First-principles data

| formula | space group | method | result |
|---|---|---|---|
| AuS₃ScSn | Cmcm | r²SCAN + SOC | VB spin splitting 0.00 meV; valence-band spin-splitting strength α_v 0.00 eV Å; conduction-electron spin splitting 0.00 meV; spin-splitting coefficient α for conduction electrons 0.00 eV Å |
| BrCl₂Li₃ | Fdd2 | r²SCAN + SOC | VB spin splitting 0.00 meV; conduction-electron spin splitting 0.00 meV |
| Ba₄Cl₂PSb | P2/m | r²SCAN + SOC | VB spin splitting 0.00 meV; valence-band spin-splitting strength α_v 0.00 eV Å; conduction-electron spin splitting 0.00 meV; spin-splitting coefficient α for conduction electrons 0.00 eV Å |
| O₇Sn₂Sr₃ | Cmcm | r²SCAN + SOC | VB spin splitting 0.00 meV; valence-band spin-splitting strength α_v 0.00 eV Å; conduction-electron spin splitting 0.00 meV; spin-splitting coefficient α for conduction electrons 0.00 eV Å |
| FRbS₂Th | P2₁/m | r²SCAN + SOC | VB spin splitting 0.00 meV; valence-band spin-splitting strength α_v 0.00 eV Å; conduction-electron spin splitting 0.00 meV; spin-splitting coefficient α for conduction electrons 0.00 eV Å |
| Cs₂I₄Se | I4/mmm | r²SCAN + SOC | VB spin splitting 0.00 meV; valence-band spin-splitting strength α_v 0.00 eV Å; conduction-electron spin splitting 0.00 meV; spin-splitting coefficient α for conduction electrons 0.00 eV Å |
| caesium tetrafluoroaluminate (CsAlF₄) | P6̄2m | r²SCAN + SOC | VB spin splitting 0.00 meV; conduction-electron spin splitting 0.00 meV |
| CuK₂Sb | Cmcm | r²SCAN + SOC | VB spin splitting 0.00 meV; valence-band spin-splitting strength α_v 0.00 eV Å; conduction-electron spin splitting 0.00 meV; spin-splitting coefficient α for conduction electrons 0.00 eV Å |
| C12H10Cl3N2Sb | P-1 | r²SCAN + SOC | VB spin splitting 0.00 meV; valence-band spin-splitting strength α_v 0.00 eV Å; conduction-electron spin splitting 0.00 meV; spin-splitting coefficient α for conduction electrons 0.00 eV Å |
| AsBa₄BiI₂ | P2/m | r²SCAN + SOC | VB spin splitting 0.00 meV; valence-band spin-splitting strength α_v 0.00 eV Å; conduction-electron spin splitting 0.00 meV; spin-splitting coefficient α for conduction electrons 0.00 eV Å |
| SrV2O6 | P-31m | r²SCAN + SOC | VB spin splitting 0.00 meV; valence-band spin-splitting strength α_v 0.00 eV Å; conduction-electron spin splitting 0.00 meV; spin-splitting coefficient α for conduction electrons 0.00 eV Å |
| Cd₂Cs₂SnTe₄ | C2/m | r²SCAN + SOC | VB spin splitting 0.00 meV; valence-band spin-splitting strength α_v 0.00 eV Å; conduction-electron spin splitting 0.00 meV; spin-splitting coefficient α for conduction electrons 0.00 eV Å |
| Cs4Au2BiSb | Amm2 | r²SCAN + SOC | VB spin splitting 16 meV; valence-band spin-splitting strength α_v 0.12 eV Å; conduction-electron spin splitting 46 meV |
| lutetium vanadate (LuVO₄) | P4/nbm | r²SCAN + SOC | VB spin splitting 0.00 meV; valence-band spin-splitting strength α_v 0.00 eV Å; conduction-electron spin splitting 0.00 meV; spin-splitting coefficient α for conduction electrons 0.00 eV Å |
| C₁₄H₁₂F₂N₄O₄ | Cc | r²SCAN + SOC | VB spin splitting 0.00 meV; conduction-electron spin splitting 0.00 meV |
| Ba3Y(BO3)3 | R-3 | r²SCAN + SOC | VB spin splitting 0.00 meV; valence-band spin-splitting strength α_v 0.00 eV Å; conduction-electron spin splitting 0.00 meV; spin-splitting coefficient α for conduction electrons 0.00 eV Å |
| BC₄CsN₄ | I4₁/a | r²SCAN + SOC | VB spin splitting 0.00 meV; valence-band spin-splitting strength α_v 0.00 eV Å; conduction-electron spin splitting 0.00 meV; spin-splitting coefficient α for conduction electrons 0.00 eV Å |
| Ba₂CCl₂N₂ | C2/m | r²SCAN + SOC | VB spin splitting 0.00 meV; valence-band spin-splitting strength α_v 0.00 eV Å; conduction-electron spin splitting 0.00 meV; spin-splitting coefficient α for conduction electrons 0.00 eV Å |
| FeSnW | F4̄3m | r²SCAN + SOC | VB spin splitting 0.00 meV; valence-band spin-splitting strength α_v 0.08 eV Å; conduction-electron spin splitting 0.00 meV; spin-splitting coefficient α for conduction electrons 0.13 eV Å |
| C11H13N2O5PZn | P21 | r²SCAN + SOC | VB spin splitting 0.00 meV; conduction-electron spin splitting 0.00 meV |
| NaAlO2 | Pna21 | r²SCAN + SOC | VB spin splitting 0.00 meV; conduction-electron spin splitting 0.00 meV |
| O₁₄P₂Pb₃PoZn₃ | P321 | r²SCAN + SOC | VB spin splitting 28 meV; conduction-electron spin splitting 1 meV |
| AsBr₅Ca₄ | C2/m | r²SCAN + SOC | VB spin splitting 0.00 meV; valence-band spin-splitting strength α_v 0.00 eV Å; conduction-electron spin splitting 0.00 meV; spin-splitting coefficient α for conduction electrons 0.00 eV Å |
| KN₂Pa | R3̄m | r²SCAN + SOC | VB spin splitting 0.00 meV; valence-band spin-splitting strength α_v 0.00 eV Å; conduction-electron spin splitting 0.00 meV; spin-splitting coefficient α for conduction electrons 0.00 eV Å |
| Ra2CePtO6 | Fm-3m | r²SCAN + SOC | VB spin splitting 0.00 meV; valence-band spin-splitting strength α_v 0.00 eV Å; conduction-electron spin splitting 0.00 meV; spin-splitting coefficient α for conduction electrons 0.00 eV Å |
| Na3Bi2ScSe6 | C2/m | r²SCAN + SOC | VB spin splitting 0.00 meV; valence-band spin-splitting strength α_v 0.00 eV Å; conduction-electron spin splitting 0.00 meV; spin-splitting coefficient α for conduction electrons 0.00 eV Å |
| Tutton salt Tl₂Zn(SeO₄)₂·6H₂O | - | r²SCAN + SOC | VB spin splitting 0.00 meV; valence-band spin-splitting strength α_v 0.00 eV Å; conduction-electron spin splitting 0.00 meV; spin-splitting coefficient α for conduction electrons 0.00 eV Å |
| Na2YScTe4 | P2/m | r²SCAN + SOC | VB spin splitting 0.00 meV; valence-band spin-splitting strength α_v 0.00 eV Å; conduction-electron spin splitting 0.00 meV; spin-splitting coefficient α for conduction electrons 0.00 eV Å |
| C₈H₁₄N₄OS | P1̄ | r²SCAN + SOC | VB spin splitting 0.00 meV; valence-band spin-splitting strength α_v 0.00 eV Å; conduction-electron spin splitting 0.00 meV; spin-splitting coefficient α for conduction electrons 0.00 eV Å |
| sodium trimetaphosphate (NaPO₃) | - | r²SCAN + SOC | VB spin splitting 0.00 meV; valence-band spin-splitting strength α_v 0.00 eV Å; conduction-electron spin splitting 0.00 meV; spin-splitting coefficient α for conduction electrons 0.00 eV Å |
| RbCu(SO4)2 | P-1 | r²SCAN + SOC | VB spin splitting 0.00 meV; valence-band spin-splitting strength α_v 0.00 eV Å; conduction-electron spin splitting 0.00 meV; spin-splitting coefficient α for conduction electrons 0.00 eV Å |
| BeSnN2 | Pna21 | r²SCAN + SOC | VB spin splitting 0.00 meV; conduction-electron spin splitting 0.00 meV |